Calculated properties

With a mean-field microkinetic model on rev-vdW-DF2 (worse than guessing on published processes), we obtain for thermal ALD of CoAl on Al/Co-terminated CoAl(110) from CoCp2, then Al(CH3)3, then H2 (doses: 10 Pa for 2 s then 100 Pa for 10 s then 100 Pa for 10 s, with 5 s purges) (remark: this model missed its lab check; the model has no sink for the precursor's carbon, so any that stays limits growth; no growth of CoAl, with solid C favoured; that may be false, as this functional puts deposition too far uphill; not yet steady) a net growth per cycle (GPC) of Al at 100 °C of 0.00 atoms/nm², a net growth per cycle (GPC) of Co at 100 °C of 0.013 atoms/nm², a net growth per cycle (GPC) of Al at 200 °C of 0.00 atoms/nm² and a net growth per cycle (GPC) of Co at 200 °C of 0.00 atoms/nm².

With rev-vdW-DF2//r2SCAN+rVV10, we obtain for the reaction HfCp(NMe2)3 → C11H22HfN3* + H* (by C-H scission; HfCp(NMe2)3 = (cyclopentadienyl)tris(dimethylamido)hafnium) at a full inhibitor layer of bis(dimethylamino)dimethylsilane (bound by SiMe2(NMe2)2 → SiC4H12N* + C2H6N*; 1.3 per nm²) on bare W(110) surface (1.48 nm² cell) (remark: not checked against measurements; the inhibitors move aside, over an unknown barrier) a TS energy relative to separated reactants of 0.93 eV, an activation energy from the adsorbed state of 1.55 eV, a ΔE_TS, inhibited minus uninhibited surface, each at its best site of 3.60 eV and a final-state energy with products adsorbed, relative to reactants at infinite separation of 0.07 eV.

With PBE0-D3(BJ)//ωB97X-D3(BJ), we obtain for the gas-phase EI fragmentation Ti(OH) + e⁻ → [OH]⁺ + Ti + 2e⁻ (remark: not checked against measurements; a ground state's spin is unsure) a thermochemical onset at 0 K of 17.66 eV.

Calculations on a Zn atom (bonded to 3 O; to 4 O without the defect; 3.26 Å from the defect) at an O vacancy holding two H (charge +2; as one H on metal and a hydroxyl; the missing O was bonded to 2 In and 1 Zn; nearest metals In at 2.0 Å, Zn at 2.5 Å, Zn at 2.8 Å, Zn at 3.7 Å and Ga at 4.0 Å) in low-density amorphous InGaZnO₄ (4.75 g/cm³) with r²SCAN (remark: such values missed their lab check; a learned potential made the glass; includes a lasting rearrangement of the glass) yield a ⁶⁷Zn C_Q of 50.9 MHz and a quadrupolar asymmetry of 0.12.